Si(100)(2×1)-H, one H atop each dimer atom, etch step (*Si)2(*SiH)SiH + H(g) → (*Si)2SiH2 + *SiH• (H• breaking the Si-Si dimer bond), 1.18 nm² supercell; r²SCAN+rVV10; ZPE correction to the reaction energy (separated reactants → product) 0.17 eV
(100)-(2×1) Si0.5Ge0.5 with one H on each dimer atom, etch step (*Ge)2(*GeH)SiH + H2O2(g) → (*Ge)2SiH(OH) + *GeH(OH) (H2O2 breaking the Si-Ge dimer bond), one Si at the site coordinated before the step to H at 1.49 Å and Ge at 2.38, 2.39 and 2.44 Å, 1.22 nm² simulation cell; r²SCAN+rVV10 (remark: one random arrangement of the alloy); ZPE correction to the reaction energy (separated reactants → product) 0.06 eV